Simulation summary

formula & system & functional & remark & result \\
\hline
a 5-layer stack of WS2 in AbA BcB CaC AcA CaC stacking & sites lettered from the bottom, anions in capitals & optB86b-vdW & not checked against measurements & interlayer distance between the facing atomic planes of layers 1 and 2 from the bottom 3.066 angstrom; interlayer distance between the facing atomic planes of layers 2 and 3 from the bottom 3.065 angstrom; interlayer distance between the facing atomic planes of layers 3 and 4 from the bottom 3.073 angstrom; interlayer distance between the facing atomic planes of layers 4 and 5 from the bottom 3.075 angstrom \\
4-layer stack of BN in Ab Bc Cb Ba stacking & sites lettered from the bottom, anions in capitals & DFT-LDA & not checked against measurements & interlayer distance between the facing atomic planes of layers 1 and 2 from the bottom 3.228 angstrom; interlayer distance between the facing atomic planes of layers 2 and 3 from the bottom 3.254 angstrom; interlayer distance between the facing atomic planes of layers 3 and 4 from the bottom 3.223 angstrom \\
5L WSe$_2$ (AbA/BcB/AbA/BcB/AbA) & sites lettered from the bottom, anions in capitals & optB86b-vdW & not checked against measurements & interlayer distance between the facing atomic planes of layers 1 and 2 from the bottom 3.197 angstrom; interlayer distance between the facing atomic planes of layers 2 and 3 from the bottom 3.198 angstrom; interlayer distance between the facing atomic planes of layers 3 and 4 from the bottom 3.198 angstrom; interlayer distance between the facing atomic planes of layers 4 and 5 from the bottom 3.197 angstrom \\